Computed values

DFT-r2SCAN gives a Zn atom (bonded to 3 O at 1.86 to 1.93 Å) in amorphous gallium-zinc oxide (2:1 Ga:Zn) (defect-free, melt-quenched sample 8) (remark: such values missed their lab check; a learned potential made the glass) a ⁶⁷Zn quadrupolar coupling constant C_Q of 49.8 MHz and an asymmetry parameter of the nuclear quadrupole interaction of 0.48. DFT-r2SCAN predicts that an In atom (bonded to 6 O; 3.86 Å from the defect) at an O vacancy holding one H (charge -1; as H on metal; the missing O was bonded to 1 In, 1 Ga and 1 Zn; nearest metals Ga at 1.8 Å, Zn at 2.5 Å, In at 2.6 Å, Zn at 3.0 Å and In at 3.5 Å) in amorphous In-Ga-Zn-O (In:Ga:Zn = 4:2:3) (remark: such values missed their lab check, which had only other elements; a learned potential made the glass; it may ionize in a larger cell; metals trap two of the electrons, and in HSE06 such forms are almost never as stable as charge +1) has a ¹¹⁵In NQCC (C_Q) of 124 MHz and an asymmetry parameter of the nuclear quadrupole interaction of 0.61. ωB97M-V//ωB97X-D3(BJ) gives the gas-phase oxidative addition of SiH<sub>2</sub>Cl<sub>2</sub> to Ir(Me-amd)(CO), giving Ir(Me-amd)(SiH<sub>2</sub>Cl)Cl(CO) (Me-amd: N,N'-dimethylacetamidinate) (remark: this method missed its lab check on transition metals' reaction enthalpies) a heat of reaction ΔH at 298 K of -206.9 kJ/mol, a molar Gibbs energy change on reaction at 100 °C and a pressure of 1 bar of -136.9 kJ/mol, a molar Gibbs energy change on reaction at 200 °C and a pressure of 1 bar of -117.5 kJ/mol, a molar Gibbs energy change on reaction at 300 °C and a pressure of 1 bar of -98.1 kJ/mol and a molar Gibbs energy change on reaction at 400 °C and a pressure of 1 bar of -78.9 kJ/mol. PBE0-D3(BJ)//ωB97X-D3(BJ) predicts that the gas-phase ion-pair formation e⁻ + Hf(OMe)4(OMe2) → Hf(OMe)4⁻ + Me2O⁺ + e⁻ (remark: not checked against measurements) has a thermochemical reaction threshold ΔE(0 K) of 10.69 eV. PBEsol on HSE06 geometries gives the Si<sub>Ga</sub>–V<sub>Ga</sub> complex in zinc blende GaAs (F-43m, No. 216) (charge -1, spin 1/2, about C1 symmetry, nucleus: Ga with 4 As at 2.45 to 2.48 Å, 2.45 Å from the atom with the most spin) (remark: the isotropic part lacks core polarization) a gallium-69 contact hyperfine constant of -9.12 MHz and a ⁶⁹Ga anisotropic hyperfine parameter b (A∥ = a + 2b) of 3.61 MHz. DFT-HSE06 gives Ge on Si's site near the interface of pseudomorphic Si0.75Ge0.25 on Si(001) (7.5 Å into the Si from interface 1, at a site bonded to 4 Si, Fermi level at the VBM of Si0.75Ge0.25, against Ge and Si) (remark: one site in one model; not checked against measurements) a formation energy for a defect charge of 0 of 0.04 eV. HISS gives the Al<sub>Si</sub>–H<sub>i</sub> complex in beta-Si<sub>3</sub>N<sub>4</sub> (overall spin moment 0 μB when the defect charge is 0, 1 μB when it is -1, metastable arrangement when it is -1) (remark: one charge is never the lowest (negative U); from an extrapolated curve; such barriers missed their lab check, and real ones can be far lower) a classical electron trapping barrier from configuration-coordinate potential energy curves, defect charge 0 before capture of 0.28 eV and an activation barrier for capture of an electron at charge 0, Marcus model of 0.31 eV. ωB97M-V/SMD//B3LYP-D4 predicts that neutral Ta–O bond hydrolysis in TaO(OH)<sub>2</sub>–OTaO(OH)<sub>2</sub> (Ta<sub>2</sub>O<sub>5</sub> cluster model) in water (microsolvated by 2 additional waters, hydrolysis in pure water) (remark: this method missed its lab check; in ωB97M-V/SMD it lies below a neighboring minimum, so is no barrier from that side; includes the metal's uptake of water; the metal may hold too few waters; forms with a further bridge, which can be much lower, were left out) has an activation free energy ΔG‡ for breaking the Ta-O bond at 25 °C (referenced to infinitely separated reactants) of -18.0 kJ/mol.